Computed values

## amorphous InGaZnO4, Ga atom (bonded to 4 O; 1.63 Å from the defect) at an O vacancy (charge 0; the missing O was bonded to 2 Ga and 1 Zn; nearest metals Ga at 1.6 Å, Zn at 1.6 Å, Ga at 1.7 Å, Zn at 3.1 Å and In at 3.3 Å)
DFT-r2SCAN results
remark: not checked against measurements; a learned potential made the glass; with the core hole its sign may differ
Ga 1s XPS binding energy shift (initial-state approximation) referenced to the mean of all Ga sites in the defect-free film: 0.61 eV
initial-state ΔBE(Ga 1s) vs. the same atom without the defect: 0.30 eV